Simulation summary

crystal & space group & system & functional & remark & result \\
\hline
SnGe$_4$Si$_7$ & Cm & under uniaxial strain of +1.5% in the [010] direction & PBE & - & average electron effective mass 0.13 m0 \\
nisbite (nickel diantimonide) & - & (010)-plane biaxial strain: +0.8% & PBEsol & - & lowest ω$_{opt}$(Γ) (< 0 if imaginary) 84.81 1/cm \\
cesium sodium nickel fluoride (CsNa$_2$Ni$_2$F$_7$) & I4/mmm & - & PBE+U & - & ΔE$_f$ -2.63 eV atom⁻¹ \\
sodium orthovanadate (Na$_3$VO$_4$) & I-42m & - & LDA & - & volume per atom 14.2 Å^3/atom \\
Na3OCl & Pm-3m & -1% biaxial strain in the (001) plane & PBE & - & average high-frequency dielectric constant 2.880; n$_{avg}$ (long-wavelength limit, mean over directions) 1.697; linear birefringence (e-ray index minus o-ray index) 0.003 \\
Ba2InTaO6 & P4/mmm & - & PBE & - & ρ 7.468 g/cc; mean distance to the closest neighbouring atom 2.200 Å; lattice parameter a 4.163 Å; unit-cell edge length c 8.552 Å; average distance from the In site to its 6 nearest neighbors 2.162 Å \\
Ga2AlAs3 & Imm2 & - & PET-OMAD-S+D3(BJ) (machine-learned potential) & without LO-TO splitting & highest optical phonon frequency at Γ 362 1/cm \\
cadmium manganese chloride (CdMnCl$_4$) & - & 2D sheet, uniaxial ΔL/L$_0$ = +2% along the in-plane direction orthogonal to a shortest lattice vector & r2SCAN & - & electron affinity χ 3.77 eV \\